Calculated properties

amorphous phase of In-Ga-Zn-O with 1:4:1 cation stoichiometry, Ga atom (bonded to 4 O; 3.80 Å from the defect) at an O vacancy (charge +2; the missing O was bonded to 2 Ga and 1 Zn; nearest metals Ga at 1.6 Å, Ga at 2.4 Å, Zn at 2.7 Å, Ga at 3.0 Å and Ga at 3.5 Å) by LAK on r²SCAN geometries (remark: such values missed their lab check; a learned potential made the glass; includes a lasting rearrangement of the glass; the sign means little, as η is near 1) => quadrupole coupling C_Q of ⁷¹Ga -17.3 MHz
vapor-phase abstraction reaction of Sn(CH₃)₄ with chlorine atoms producing Sn(CH₂)(CH₃)₃ and HCl by transition-state theory with Eckart tunneling on ωB97M-V//ωB97X-D3(BJ) => log10 of the rate constant in cm³ molecule⁻¹ s⁻¹ (100 °C, high-pressure limit) -9.8, log10 of the rate constant in cm³ molecule⁻¹ s⁻¹ (200 °C, high-pressure limit) -10.0, log10 of the rate constant in cm³ molecule⁻¹ s⁻¹ (300 °C, high-pressure limit) -10.2, log10 of the rate constant in cm³ molecule⁻¹ s⁻¹ (400 °C, high-pressure limit) -10.3
h-BN (P63/mmc), N on B's site next to interstitial H, at the measured lattice, charge 0, spin 1/2, about Cs symmetry by DD-PBE0 on HSE06 geometries => net spin on all the B atoms 0.14 electrons, net spin on all the H atoms 0.01 electrons, net spin on all the N atoms 0.85 electrons
zinc-blende BP (F-43m), interstitial Al, charge +2, 1 unpaired electron by HSE06 (partly with r²SCAN force constants) + T-matrix (remark: not checked against measurements; leaves out scattering by the defect's spin or reorientation; from a small supercell, whose images affect the defect strongly; the force constants are rough) => lowest resonant phonon-scattering frequency (sharp or broad, from the scattering phase shifts) 9.3 THz
Mo-O bond breaking by F⁻(aq) in MoO₃ modeled as a MoO₂(OH)-OMoO₂OH cluster, 1 extra explicit water, etchant concentration 1 mol dm⁻³, route on which the metal binds the new group first by PBE0-D3(BJ)/SMD//B3LYP-D4 (remark: this method missed its lab check; the change with temperature is unreliable; the metal has fewer neighbors than in many solids, so may react far more easily than its film; the metal may hold too few waters; with so few waters the barrier may be far off; ωB97M-V's barriers on metals are below measured ones; forms with a further bridge, which can be much lower, were left out) => log10 of the Eyring rate per bond in s⁻¹ (80 °C, 1 mol/L of etchant) 9.2
Mo(CH₂CHCHCH₂)₃* dissociation into Mo(CH₂CHCHCH₂)₂* and CH₂CHCHCH₂* on Mo(110) by r²SCAN+rVV10//rev-vdW-DF2 (remark: this method puts whole depositions too far uphill) => reaction energy (each species adsorbed separately) -0.51 eV
gaseous HfCl(OH)2, name: chlorodihydroxohafnium by binary-encounter-Bethe (BEB) theory on G0W0 levels//ωB97X-D3(BJ) (remark: not checked against measurements) => electron-impact ionization rate coefficient (Maxwellian electrons, kT = 2 eV) 7.2e-16 m³/s, electron-impact ionization rate coefficient (Maxwellian electrons, kT = 3 eV) 4.1e-15 m³/s, electron-impact ionization rate coefficient (Maxwellian electrons, kT = 5 eV) 2.1e-14 m³/s, electron-impact ionization rate coefficient (Maxwellian electrons, kT = 10 eV) 9.5e-14 m³/s
PtF₄ + F⁺ + 2e⁻ channel in the electron ionization of gas-phase PtF₅ by CCSD(T)//ωB97X-D3(BJ) (remark: not checked against measurements) => thermochemical threshold energy at 0 K 18.64 eV
Nb₄N₃ (No. 139), Zn solute, chemical-potential range limited by precipitation of the pure elements or by vacancies forming spontaneously, without other compounds as competing phases by RPBE on r²SCAN geometries (remark: not checked against measurements; this route is in doubt) => equilibrium activation energy of diffusion as an interstitial, from its most stable site (Nb-rich) 5.09 eV, equilibrium activation energy of diffusion as an interstitial, from its most stable site (N-rich) 6.46 eV
aqueous oxidation of the Si-H bond of Si(CH3)3-H (a cluster model of hydrogen-rich SiC or SiCO) by HO2⁻, microsolvated by 3 additional H2O, c(etchant) = 1 mol/L, oxidation in multiple steps by ωB97M-V/SMD//B3LYP-D4 (remark: this method missed its lab check) => electronic energy of the product complex relative to the separated reactants -478.6 kJ/mol
amorphous phase of In-Ga-Zn-O with 1:1:2 cation stoichiometry, In atom (neighbours O at 2.07, 2.08, 2.11, 2.22, 2.32 and 2.39 Å; nearest metal Ga at 2.98 Å), defect-free quenched configuration #7 by HSE06 ΔSCF on r²SCAN geometries (remark: not checked against measurements; a learned potential made the glass) => core-level In 3d binding-energy shift (relative to its element's mean in the defect-free film) -0.29 eV
NiAl (Pm-3m), I trapped at a vacancy of Ni, I next to 8 Al and 6 Ni by RPBE on rescaled r²SCAN geometries (remark: not checked against measurements; the lowest interstitial has a host atom off its site, which may take a high barrier to reach; the small cell strains the interstitial, raising its energy) => binding energy of interstitial I to the vacancy (positive if they attract, without zero-point energy) 3.81 eV, binding energy of interstitial I to the vacancy (positive if they attract, with zero-point energy from r2SCAN) 3.81 eV
AlN (aluminum nitride), O-B pair (O_N–B_Al), Cs geometry, charge q = 0 by PBEsol at r²SCAN's lattice => mean distance from B to 3 N neighbours (for the defect's B) 1.583 Å, mean distance from O to 3 Al neighbours (for the defect's O) 1.829 Å
alpha-Al2O3 (R-3c), C on O's site next to Ge on Al's site, charge 0, spin 1/2, about C1 symmetry, nucleus: O with 1 Ge at 1.89 Å and 3 Al at 1.89 to 1.97 Å, 2.92 Å from the atom with the most spin by HSE => net p spin on the atom (in its PAW sphere) 0.013 electrons
Ta₂AlC (No. 194), Hf atom occupying an Al lattice site (Hf_Al) by PBEsol on r²SCAN geometries (remark: not checked against measurements) => solution energy (against bulk Hf and bulk Al) 0.78 eV
monoclinic HfO₂ (1̄11) surface after fluorination (18.3 × 10¹⁴ F atoms/cm²), O atom (bonded to C and Al, and to Hf of the surface) of intact adsorbed AlMe2(OiPr), surface concentration Γ = 0.76 nm⁻² by HSE06 ΔSCF on r²SCAN+rVV10 geometries (remark: its lab check passed, but had no case like this; the surface is metastable, as it has a lower form; a bond of the surface opens) => core-level O 1s binding energy (from the vacuum level of the adsorbate-free surface, calibrated to one measured line) 539.32 eV, core-level O 1s binding-energy shift (relative to the substrate's own line) 1.37 eV